DFT results

Within HSE06 ΔSCF on r2SCAN+rVV10 geometries, a Si atom (in a molecule with no bond to the surface; bonded to H and 3 N) of intact adsorbed SiH(NMe2)3 on low-cristobalite SiO₂ (101) facet terminated by single silanols at 4.9/nm² (at a coverage of 0.61/nm²) (remark: not checked against measurements) is found to have a core-level Si 2p3/2 binding-energy shift (relative to Si bonded to H and 3 N in gaseous SiH(NMe2)3) of 0.06 eV.

A Si atom (in SiH2; bonded to 2 H, and to 2 O of the surface) of reacted SiH2Cl2 (split into SiH2 (on O) and 2 × Cl (on Zr)) on OH-terminated m-ZrO₂(-111) (4.5 bridging OH nm⁻²) (at a coverage of 0.75/nm²) was studied in HSE06 ΔSCF on r2SCAN+rVV10 geometries (remark: not checked against measurements; other products may be lower), where its Si 2p3/2 core-electron binding energy shift (ΔCEBE) from Si attached to 2 H and 2 Cl in an isolated SiH₂Cl₂ molecule equals -2.47 eV.

Within RPBE ΔSCF on r2SCAN+rVV10 geometries, a Si atom (bonded to 2 C and 2 Cl) of intact adsorbed SiMe2Cl2 on O(2×2)/Ru(0001) surface with hcp-site O at 1/4 ML coverage (at a coverage of 0.99/nm²) (remark: not checked against measurements; at best metastable, as a reacted form is lower) is found to have a core-level Si 2p3/2 binding-energy shift (relative to Si bonded to 2 C and 2 Cl in gaseous SiMe2Cl2, after adding the adsorbate-free surface's work function) of -1.00 eV.

A Si atom (in H5Si2; bonded to 2 H and Si, and to O of the surface) of reacted Si2H6 (split into H5Si2 (on O) and H (on Al)) on bare (0001) surface of α-Al₂O₃ (at a coverage of 0.73/nm²) was studied in HSE06 ΔSCF on r2SCAN+rVV10 geometries (remark: not checked against measurements; other products may be lower), where its Si 2p3/2 CLS vs. the Si site with 3 H and one Si as bonded neighbors in gas-phase Si₂H₆ equals 0.46 eV.